First-principles data

Task: estimate the r2SCAN ΔSCF on r2SCAN+rVV10 geometries result for a surface Hf atom (bonded to 6 O, and to N of the adsorbate; 1.4 Å below the adsorbate-free surface's top heavy atom) beside intact adsorbed HfCp(NMe2)3 on a-HfO₂ functionalized with OH at 6.7 groups/nm² (surface coverage 0.84 nm⁻²) (remark: its lab check passed, but had no case like this; one small patch, and a learned potential made the glass; at best metastable, as a reacted form is lower; a bond of the surface opens; less sure for a transition metal in a compound).
Answer: core-level Hf 4f7/2 binding-energy shift (relative to the substrate's own line) 0.50 eV, initial-state part of the Hf 4f7/2 shift (relative to the substrate's own line) 0.41 eV and final-state (screening) part of the Hf 4f7/2 shift (relative to the substrate's own line) 0.09 eV